SrTiO3 (perovskite, 8 f.u. cell, 2 La in place of Sr, 2 Sc in place of Ti), monoclinic Cc, single special quasirandom structure at zero stress, pseudocubic axes a ≤ b ≤ c
functional: PBEsol on r²SCAN+rVV10 geometries
remark: not checked against measurements
mean Z*aa(O): -2.97 e
mean O BEC along b: -2.97 e
average Born effective charge of O along the c axis: -2.96 e

a-In–Ga–Zn–O with cation ratio In:Ga:Zn = 3:1:2, O atom (bonded to 1 In, 2 Ga and 1 Zn; 3.14 Å from the defect) at an O vacancy (charge +2; the missing O was bonded to 2 In and 1 Ga; nearest metals Ga at 2.4 Å, In at 2.6 Å, Ga at 3.2 Å, In at 3.3 Å and Zn at 3.4 Å)
functional: LAK on r²SCAN geometries
remark: such values missed their lab check; a learned potential made the glass
¹⁷O quadrupolar coupling constant C_Q: -2.36 MHz

α-cristobalite SiO2(101) with 4.9 single silanols per nm², ordered monolayer of the silanetriol C11H27NO3Si (O-H* + R-Si(OH)3 → O-Si(OH)2R* + H2O, R = 11-aminoundecyl), 2.45 molecules per nm², 1 per cell
functional: r²SCAN+rVV10 on rev-vdW-DF2 geometries
remark: not checked against measurements; the silanes aren't cross-linked
ΔE_rxn per molecule (vs uncoated surface + gas, negative if favourable): -1.65 eV

SnF4 (001), reaction Sn* + PMe3(g) → Sn(PMe3)* at a top Sn atom (originally bonded to 6 F), 1.65 nm² surface cell
functional: RPBE//r²SCAN+rVV10
remark: not checked against measurements; a state may be metastable
reaction energy ΔE for taking up the ligand: -1.69 eV

substitution of C3H4N2 for H2O in aqueous [Co(C3H4N2)(H2O)5]²⁺ to form [Co(C3H4N2)2(H2O)4]²⁺, ligand, in any protonation state: pyrazole
functional: PBE0-D3(BJ)/SMD//B3LYP-D4 with 12 explicit outer waters
remark: the same calculation in ωB97M-V/SMD missed its lab check; the method's mean absolute error on like measurements is 2.2 log units
log10 of the complex formation constant at 25 °C: 3.9

gaseous AlMeCl2(AsH3)
functional: PBE0-D3(BJ)
dipole moment of the molecule, μ: 4.67 D
E_HOMO: -8.09 eV
calculated HOMO-LUMO energy gap: 7.15 eV
ZPE: 165.9 kJ mol⁻¹
standard entropy S° at 298 K: 422 J/(mol K)
harmonic frequency of the mode with the highest IR intensity: 527 cm-1

fully strained Si0.5Ge0.5(001)-(2×1) on the Si lattice, H-covered, in-plane strain −2.0%, reaction H* + H* → H2(g) (recombinative desorption) at the two atoms of one dimer (Ge-H and Ge-H), 2.36 nm² surface cell
functional: r²SCAN+rVV10
remark: not checked against measurements; one random arrangement of the alloy; other bonds change too; the surface rearranged as it relaxed
overall reaction energy, products separated: 1.42 eV
energy change of reaction up to the adsorbed products: 1.38 eV
energy needed to release the adsorbed product into the gas phase: 0.04 eV

NTa [Fm-3m], randomly distributed H_N substitutional defects, 6% of N sites, equivalent to 2.9 per 100 total lattice sites
functional: PBEsol
remark: the perfect host distorts too
typical H–H NN distance: 3.90 Å
typical separation of H from its nearest N neighbour: 3.01 Å
typical separation of H from its nearest Ta neighbour: 2.03 Å
typical N–N NN distance: 2.89 Å
typical separation of N from its nearest Ta neighbour: 2.17 Å
typical Ta–Ta NN distance: 2.86 Å

Al3Sc [Pm-3m], vacancy-mediated Ti diffusion, Al-site substitutional–vacancy pair, vacancy also on the Al site
functional: PBEsol on r²SCAN geometries
remark: not checked against measurements; an upper bound; activation energies built on it missed their lab check
activation energy for migration in three dimensions: 1.18 eV
peak energy of the highest impurity–vacancy exchange step, measured from the most strongly bound impurity–vacancy pair: 0.87 eV

ordered Hf0.5Zr0.5O2 [P21], Ta at an interstitial site (Ta_i), alloy with ordered site occupancies
functional: HSE06
remark: this charge state isn't settled
nearest-neighbor Ta-O distance (charge state +5): 1.90 Å
nearest-neighbor Ta-O distance (charge state +4): 1.92 Å
nearest-neighbor Ta-O distance (charge state +1): 2.08 Å

4H-SiC [P63mc], interstitial Fe, 4H polytype, charge -2
functional: PBEsol
remark: from a small supercell, whose images affect the defect strongly
Fe–C interatomic distance (3 closest C neighbours): 2.00 Å
Fe–C stretching force constant for the 3 nearest C neighbors: 10.8 eV/Å²
4th shortest Fe–C interatomic distance: 2.02 Å
spring constant along the line from iron to the 4th closest carbon atom: 10.6 eV/Å²
Fe–Si interatomic distance (6 closest Si neighbours): 2.21 Å
Fe–Si stretching force constant for the 6 nearest Si neighbors: 5.9 eV/Å²

bond scission of adsorbed SiHCl that gives SiCl* and H* on molybdenum (321)
functional: harmonic transition-state theory on RPBE//rev-vdW-DF2
base-10 logarithm of the forward reaction rate constant in s⁻¹ at 200 °C: 13.0
base-10 logarithm of the forward reaction rate constant in s⁻¹ at 300 °C: 13.1
base-10 logarithm of the forward reaction rate constant in s⁻¹ at 400 °C: 13.1
log10 of the reverse rate constant in s⁻¹ at 300 °C, per site at unit coverages: 7.9

otherwise H-terminated Si(001)-(2×1), reaction Si3H8(g) → Si2H5* + SiH3* (dissociative adsorption) at neighbouring atoms of two dimers in one row (bare Si and bare Si), 2.36 nm² surface cell
functional: transition-state theory on rev-vdW-DF2//r²SCAN+rVV10
remark: r2SCAN+rVV10 missed its lab check on barriers
log₁₀ of the rate of crossing the barrier from the gas, per free site, in s⁻¹, at p = 1 Torr and T = 400 °C: 3.3
log₁₀ of the rate of crossing the barrier from the gas, per free site, in s⁻¹, at p = 1 Torr and T = 600 °C: 2.8
log₁₀ of the rate of crossing the barrier from the gas, per free site, in s⁻¹, at p = 1 Torr and T = 800 °C: 2.5
log₁₀ of the rate of crossing the barrier from the gas, per free site, in s⁻¹, at p = 1 Torr and T = 1000 °C: 2.3
log₁₀ of the first-order rate constant for reaction from the adsorbed state, in s⁻¹, at 400 °C: 11.0
log₁₀ of the first-order rate constant for reaction from the adsorbed state, in s⁻¹, at 600 °C: 11.2

low-density non-crystalline InGaZnO4 (mass density 5.53 g/cm³), In atom (bonded to 5 O; 2.59 Å from the defect) at interstitial H (charge -1; as a hydroxyl; nearest metals In at 2.6 Å, Ga at 2.6 Å, Ga at 3.1 Å, In at 3.3 Å and Ga at 3.4 Å)
functional: r²SCAN
remark: not checked against measurements; a learned potential made the glass; metals trap two of the electrons, and in HSE06 such forms are almost never as stable as charge +1; without the cell's charged background, about 0.2 eV higher per unit of positive charge; with the core hole its sign may differ
initial-state contribution to the In 1s binding energy shift from the average over In atoms in the defect-free film: 0.57 eV
In 1s binding energy shift without final-state effects, relative to the same atom in the absence of the defect: 0.34 eV

monoclinic O2Zr [P21/c], substitutional Re impurity at the Zr site (Re_Zr), net magnetization 2 μB (q = +1), 3 μB (q = 0)
functional: HISS
remark: a lower electronic state was found; such values missed their lab check
vertical optical emission energy, conduction band to defect, charge +1 before capture: 0.99 eV
optical ionization energy (vertical) for electron detrapping from charge 0: 4.29 eV

the reaction AlH2(N(CH3)3)* → AlH(N(CH3)3)* + H* on Al-terminated γ-TiAl(110)
functional: rev-vdW-DF2
remark: this method puts whole depositions too far uphill
energy of reaction with all species adsorbed separately: -0.25 eV

reaction CH2NH2* → CH2* + NH2* on Si/Ti-terminated C54-TiSi2(131) (axes a < b < c)
functional: optB88-vdW//rev-vdW-DF2
remark: the same calculation in rev-vdW-DF2 missed its lab check
activation energy from the adsorbed reactant: 0.88 eV

gas-phase reaction SiH3F → SiHF + H2
functional: PBE0-D3(BJ)
remark: not checked against measurements
molar enthalpy of reaction at 298 K: 212.2 kJ mol⁻¹
ΔS at 298 K and 1 bar: 131 J/(mol K)

SiTi [Pnma], Ti interstitial (Ti_i), Ti-Ti dumbbell interstitial at an Ti site, most stable configuration found
functional: PBEsol + dilute-defect thermodynamics with r²SCAN vibrations
remark: not checked against measurements
log10 of the equilibrium defect site fraction (per lattice site) at 400 °C, on-stoichiometry: -40.0
log10 of the equilibrium defect concentration per lattice site at 400 °C with 0.2 at.% excess Si: -50.0
log10 of the equilibrium defect concentration per lattice site at 400 °C with 0.2 at.% excess Ti: -29.7

the gas-phase dissociative electron attachment e⁻ + TiCl4(SMe2) → TiCl3(SMe2)⁻ + Cl
functional: ωB97M-V//ωB97X-D3(BJ)
remark: not checked against measurements; far from the other functionals
thermochemical threshold Eth(0 K): 1.24 eV

bare Ru(0001), tricarbonyl(trimethylenemethane)ruthenium adsorbed on a full inhibitor layer of butylphosphonic acid (bound by BuPO3H2 → PC4H10O3* + ½ H2; 5.7 per nm²), 1.57 nm² cell, gas at 10 Pa
functional: transition-state theory on r²SCAN+rVV10
remark: not checked against measurements; the reference layer relaxed to a lower form; with estimated vibrations
common logarithm of the fraction of sites occupied by the intact molecule at equilibrium at 250 °C, disregarding reactions: -9.6

α-AlF3(01-12) at its sixfold site, ligand transfer F* + HCl → Cl* + HF, which hands Cl to a top Al atom (originally bonded to 6 F), 1.92 nm² cell
functional: HSE06-D3(BJ)//r²SCAN+rVV10
remark: not checked against measurements
reactant adsorption energy before reaction (negative means binding): -0.99 eV
reaction energy ΔE = E(separated products) − E(separated reactants): 0.25 eV
reaction energy from the separated reactants to the adsorbed products, before desorption: -1.04 eV
energy of the desorbed gaseous product relative to its adsorbed state: 1.29 eV

Mn at the Rh Σ3 (111)[1-10] symmetric tilt GB (fcc), solute in place of a boundary-plane Rh atom, 1 per 0.75 nm²
functional: r²SCAN
remark: this method missed its lab check
E_seg relative to a substitutional site in bulk Rh (negative if bound): -0.06 eV

a-In–Ga–Zn–O with cation ratio In:Ga:Zn = 4:2:3, O atom (bonded to 2 In and 1 Zn; 2.90 Å from the defect) at an O vacancy holding two H (charge +2; as one H on metal and a hydroxyl; the missing O was bonded to 1 In, 1 Ga and 2 Zn; nearest metals Ga at 1.8 Å, Zn at 2.1 Å, In at 2.5 Å, Zn at 2.9 Å and Zn at 3.5 Å)
functional: LAK on r²SCAN geometries
remark: such values missed their lab check; a learned potential made the glass
¹⁷O quadrupolar coupling constant C_Q: 3.98 MHz

a-In–Ga–Zn–O with cation ratio In:Ga:Zn = 4:1:1, In atom (neighbours O at 2.17, 2.21, 2.24, 2.25 and 2.26 Å; H at 1.85 Å; nearest metal Ga at 3.20 Å; 1.85 Å from the defect) at an O vacancy holding one H (charge -1; as H on metal; the missing O was bonded to 4 In; nearest metals Ga at 1.7 Å, In at 1.7 Å, In at 1.8 Å, In at 3.2 Å and Zn at 3.6 Å)
functional: r²SCAN
remark: such values missed their lab check, which had only other elements; a learned potential made the glass; it may ionize in a larger cell; metals trap two of the electrons, and in HSE06 such forms are almost never as stable as charge +1
¹¹⁵In quadrupolar coupling constant C_Q: 168 MHz
EFG asymmetry parameter η: 0.72

free-standing (100) slab of antipolar orthorhombic (Pbca) HfO2 with 6 cation layers, indexed in a 10.0 × 5.2 × 5.0 Å basis, double-sided replacement of oxygen with NH, 2 per side per 26 Å² cell
functional: HSE06 on r²SCAN+rVV10 geometries
remark: not checked against measurements; sensitive to the arrangement of H; the k-mesh can miss a band edge
average bulk-based EA of the two surfaces: 0.94 eV

bare Mo(110) surface versus an amorphous Si3N4 surface with 4.3 NH2 per nm² and 4.3 NH per nm², initial uptake of bis(tert-butylimido)bis(dimethylamido)molybdenum after the inhibitor bis(dimethylamino)dimethylsilane (100 Pa; a layer with a one-molecule gap in each cell wherever it stays), precursor partial pressure 10 Pa
functional: transition-state theory on optB88-vdW//r²SCAN+rVV10 (no better than guessing on published processes)
remark: r2SCAN+rVV10 missed its lab check on sticking probabilities; first steps on ideal surfaces, not a film's selectivity; one patch of a glass that a learned potential made; the slab has a lower form; this approach missed its lab check on selectivity; uptake on Mo(110) is rough
orders of magnitude by which uptake on Mo(110) is faster than on Si3N4 at 150 °C: 2.7

BHF2 on the (211) surface of iridium
functional: optB88-vdW//rev-vdW-DF2
remark: the same calculation in rev-vdW-DF2 missed its lab check; some starts fell apart, so it may be short-lived
ΔE_ads (negative for stable adsorption): -0.29 eV
formation energy taking HF(g), BH3(g) and H2(g) as reference states: -3.29 eV

a bilayer of WSSe (S-W-Se from the bottom) on MoSe2 sliding from AbA BaB to AbA CbC stacking, sites lettered from the bottom, anions in capitals, strained to a common lattice
functional: r²SCAN+rVV10
remark: not checked against measurements
lattice parameter: 3.267 Å
biaxial strain in the MoSe2 layer: -1.07 %
biaxial strain of the WSSe (S-W-Se from the bottom) layer: 0.93 %
magnitude of the electrostatic potential step across a lone WSSe layer on this lattice: 0.707 V
change in the electrostatic potential offset (upper vacuum plateau minus lower): -13.8 mV
reversible 2D polarisation P⊥ (half the absolute change in perpendicular dipole moment per unit area): 0.061 pC/m

Cu2O(100) with 5.6 bridging OH per nm² (a model of copper's native oxide), aniline adsorbed, 1.43 nm² cell
functional: r²SCAN+rVV10
shortest distance from the molecule's N to the surface's H: 1.93 Å
shortest distance from the molecule's H to the surface's O: 2.15 Å
Bader charge of the adsorbate: 0.03 e

AlN, vacancy-Be pair (V_Al–Be_Al), net magnetization 1 μB (q = -1), 0 μB (q = -2)
functional: DD-r²SCAN
remark: the spin is unsure; may be a broken-symmetry spin state; the pair isn't bound at some charges; such values missed their lab check
vertical optical emission energy, conduction band to defect, charge -1 before capture: 3.05 eV
optical ionization energy (vertical) for electron detrapping from charge -2: 4.58 eV
vertical optical emission energy, defect to valence band, charge -2 before capture: 2.06 eV
E_abs for hole photoemission to the valence band from q = -1 (vertical): 3.60 eV

bare Cu(111) surface, surface Cu atom (bonded to 9 Cu, and to Ge and I of the adsorbate; level with the adsorbate-free surface's top heavy atom) beside reacted GeI4 (split into GeI (on Cu) and 3 × I (on Cu)), θ = 1.14 nm⁻²
functional: r²SCAN+rVV10
remark: other products may be lower
d_min(Cu–Cu): 2.47 Å
longest Cu–Cu bond: 2.57 Å
r(Cu_surf–Ge_ads): 2.68 Å
r(Cu_surf–I_ads): 2.75 Å